DFT results

SrCu2O3 (Cmmm, No. 65), Co substituting for Cu, x_Co = 12.5% | HSE (remark: doubtful: the cell isn't fully relaxed) | DOS within ~0.4 eV of EF: 0.000 states/eV per atom | total spin moment ms of the cell: 2 μ_B | largest local magnetic moment (spin contribution): 2.569 μ_B
RuPt (P4/nmm, No. 129), Al substituting for Pt, substituted fraction x = 1/16 | GGA-PBEsol | DOS within ~0.4 eV of EF: 0.889 states/eV per atom
Ti2Mo4Si5 (C2/c), As substituting for Si (next to 6 Mo, 3 Si and 1 Ti), 1 in 20 | r2SCAN+SOC | DOS within ~0.4 eV of EF: 0.593 states/eV per atom
CaPtAl (P4/nmm, No. 129), Na substituting for Ca, substituted fraction x = 1/8 | HSE | DOS within ~0.4 eV of EF: 0.351 states/eV per atom
Sc4Au3Sn (R-3m, No. 166), Ge substituting for Sn, substituted fraction x = 1/4 | GGA-PBEsol | DOS within ~0.4 eV of EF: 0.848 states/eV per atom
rock-salt InP, Pt substituting for In, substituted fraction x = 1/16 | rVV10 | DOS within ~0.4 eV of EF: 0.458 states/eV per atom
Ba2SrSn2Sb4 (C2/m, No. 12), Ge substituting for Sb (7-fold site), substituted fraction x = 1/16 | SG4 | DOS within ~0.4 eV of EF: 0.292 states/eV per atom
ordered Zr0.5Ti0.5Se2 (P2/m, No. 10) | r2SCAN+D3(BJ)-ATM | DOS within ~0.4 eV of EF: 0.174 states/eV per atom
ZrMnFeP2 (I-4m2, No. 119), neutral Mn vacancy, 25-atom simulation cell | HSE | DOS within ~0.4 eV of EF: 0.337 states/eV per atom
Ti6PdBi (Pm-3), Pb substituting for Bi, 1 in 4 | r²SCAN | DOS within ~0.4 eV of EF: 1.026 states/eV per atom
YCo2P2 (P-3m1, No. 164), C substituting for P, substituted fraction x = 1/12 | r2SCAN+SOC | DOS within ~0.4 eV of EF: 0.640 states/eV per atom
In3Sn5 (Pmmm), neutral Sn vacancy (site 2 of 4), 32-atom cell | HSE12s | DOS within ~0.4 eV of EF: 0.478 states/eV per atom
Ag7In6 (R-3m) | HSE12 (remark: doubtful) | DOS within ~0.4 eV of EF: 0.289 states/eV per atom
ZrIrIn5 (P4/mmm, No. 123), neutral Ir vacancy, 28-atom simulation cell | HSEsol | DOS within ~0.4 eV of EF: 0.355 states/eV per atom
CaRhFeP2 (F222, No. 22) | LDA | DOS within ~0.4 eV of EF: 0.563 states/eV per atom
MnFe3PdNi (Pm, No. 6), Au substituting for Pd, substituted fraction x = 1/6 | HSE | DOS within ~0.4 eV of EF: 0.326 states/eV per atom | spin polarisation near the Fermi level: -28.64 %
MgSn5 (P-62m, No. 189), neutral Sn-on-Mg antisite, 36-atom simulation cell | GGA-PBEsol (remark: doubtful) | DOS within ~0.4 eV of EF: 0.504 states/eV per atom
V2WB6 (P6/mmm, No. 191), Mo substituting for vanadium, substituted fraction x = 1/6 | WC | DOS within ~0.4 eV of EF: 0.478 states/eV per atom
SrNiSi2 (R-3m, No. 166), As substituting for Si, substituted fraction x = 1/16 | r2SCAN+SOC | DOS within ~0.4 eV of EF: 0.309 states/eV per atom
Mg3Pt2Au (P4/mmm), neutral Mg-on-Au antisite, 54-atom cell | GGA-PBEsol | DOS within ~0.4 eV of EF: 0.254 states/eV per atom
Ge2Si3C3 (Pm, No. 6) | r²SCAN | DOS within ~0.4 eV of EF: 0.168 states/eV per atom
AuAg14Zn (Amm2, No. 38) | vdW-DF2 | DOS within ~0.4 eV of EF: 0.251 states/eV per atom
Zr2VAuN (P4/mmm, No. 123), Cr substituting for vanadium, x_Cr = 25% | HSE | DOS within ~0.4 eV of EF: 0.326 states/eV per atom | spin polarisation near the Fermi level: 12.83 % | total spin moment ms of the cell: 9.842 μ_B | largest local magnetic moment (spin contribution): 2.898 μ_B
Rh5AuIn4 (P4/mmm, No. 123), Ag substituting for Rh (next to 8 In and 6 Rh), substituted fraction x = 1/20 | GGA-PBEsol | DOS within ~0.4 eV of EF: 0.572 states/eV per atom
Mg11YCu (C2/m, No. 12), Li substituting for Mg (next to 1 Cu, 9 Mg and 2 Y), x_Li = 9.09% | HSE | DOS within ~0.4 eV of EF: 0.433 states/eV per atom
Cr3GaN (R-3m), Si substituting for Ga, 1 in 7 | LDA | DOS within ~0.4 eV of EF: 1.085 states/eV per atom
Zr3CuAl3Si2 (P31m, No. 157) | LDA (remark: doubtful: the average over energy may be far from the value at the Fermi level itself, and can even change the other way) | DOS within ~0.4 eV of EF: 0.408 states/eV per atom
Fe3Co4Pt2Ni (P4mm), neutral Pt-on-Fe antisite (site 2 of 3), 40-atom cell | GGA-PBEsol | DOS within ~0.4 eV of EF: 0.942 states/eV per atom | spin polarisation near the Fermi level: -49.71 % | total spin moment ms of the cell: 63.67 μ_B | largest local magnetic moment (spin contribution): 2.781 μ_B
Li2BaCd2Ge2 (R-3m) | GGA-PBEsol | DOS within ~0.4 eV of EF: 0.268 states/eV per atom
Ba3Ir4In4 (I-42m), neutral Ba vacancy, 33-atom cell | GGA-PBEsol | DOS within ~0.4 eV of EF: 0.671 states/eV per atom
LaCoIrGe2 (I-4m2, No. 119), neutral Ge self-interstitial, 25-atom simulation cell | HSE | DOS within ~0.4 eV of EF: 0.289 states/eV per atom
C11b Ti2Pd, As substituting for Ti, substituted fraction x = 1/18 | r2SCAN+SOC | DOS within ~0.4 eV of EF: 0.745 states/eV per atom